{"formula": "YZrCu4", "sg": "P4/mmm", "xc": "r²SCAN", "largest spin magnetic moment in an atom-centered sphere [μ_B]": 0.19}
{"formula": "TaFe2Ir", "sg": "P4/mmm, #123", "xc": "r²SCAN", "largest spin magnetic moment in an atom-centered sphere [μ_B]": 2.36, "avg. spin splitting (VBM − 1 eV to VBM) [eV]": 0.340, "mean spin-splitting energy over the first 1 eV of the unoccupied bands [eV]": 0.33, "max. current spin polarization P_max [%]": 7, "energy difference E_non-AM − EAM between the most stable non-altermagnetic and altermagnetic orders [meV per magnetic atom]": 17}
{"formula": "MnInCr2O6", "sg": "P1", "xc": "r²SCAN+U", "largest spin magnetic moment in an atom-centered sphere [μ_B]": 3.41}
{"formula": "Ca2CuTeO6", "sg": "P2_1/c, #14", "xc": "r²SCAN+U", "largest spin magnetic moment in an atom-centered sphere [μ_B]": 0.73, "avg. spin splitting (VBM − 1 eV to VBM) [eV]": 0.018, "mean spin-splitting energy over the first 1 eV of the unoccupied bands [eV]": 0.004, "energy difference E_non-AM − EAM between the most stable non-altermagnetic and altermagnetic orders [meV per magnetic atom]": -0.2}
{"formula": "Zr2TiAgN", "sg": "P4/mmm, #123", "xc": "r²SCAN", "largest spin magnetic moment in an atom-centered sphere [μ_B]": 0.45}
{"formula": "UHBr2", "sg": "R3m, #160", "xc": "r²SCAN+rVV10", "largest spin magnetic moment in an atom-centered sphere [μ_B]": 2.31}
{"formula": "A15 vanadium-gallium", "sg": "Pm-3n, #223", "xc": "r²SCAN", "largest spin magnetic moment in an atom-centered sphere [μ_B]": 1.19}
{"formula": "C12H8Br2MnN4", "sg": "Pnnm, #58", "xc": "r²SCAN+rVV10", "largest spin magnetic moment in an atom-centered sphere [μ_B]": 4.22, "energy difference E_non-AM − EAM between the most stable non-altermagnetic and altermagnetic orders [meV per magnetic atom]": -5.2}
{"formula": "Mo2Fe5SiB2", "sg": "P4/mbm, #127", "xc": "r²SCAN", "largest spin magnetic moment in an atom-centered sphere [μ_B]": 1.16, "energy difference E_non-AM − EAM between the most stable non-altermagnetic and altermagnetic orders [meV per magnetic atom]": -35}
{"formula": "LaCoNi", "sg": "Imma, #74", "xc": "r²SCAN", "largest spin magnetic moment in an atom-centered sphere [μ_B]": 1.51, "energy difference E_non-AM − EAM between the most stable non-altermagnetic and altermagnetic orders [meV per magnetic atom]": -252}
{"formula": "LaMn3Rh4O12", "sg": "Im-3, #204", "xc": "r²SCAN+U", "largest spin magnetic moment in an atom-centered sphere [μ_B]": 3.38}
{"formula": "CaPuO2Br", "sg": "P2_1/m, #11", "xc": "r²SCAN+U", "largest spin magnetic moment in an atom-centered sphere [μ_B]": 4.19, "energy difference E_non-AM − EAM between the most stable non-altermagnetic and altermagnetic orders [meV per magnetic atom]": -7.5}